First-principles data

HSE06 on r2SCAN geometries predicts that an O atom (bonded to 3 Ga; 2.63 Å from the defect) at interstitial H (charge -1; as a hydroxyl; nearest metals Ga at 2.4 Å, Ga at 2.4 Å, Ga at 2.5 Å, In at 2.6 Å and Ga at 3.1 Å) in amorphous InGaO_x (In/Ga = 1/2) (remark: such values missed their lab check; a learned potential made the glass; metals trap two of the electrons, and in HSE06 such forms are almost never as stable as charge +1; includes a lasting rearrangement of the glass) has a ¹⁷O quadrupole coupling C_Q (eQV_zz/h) of 5.70 MHz.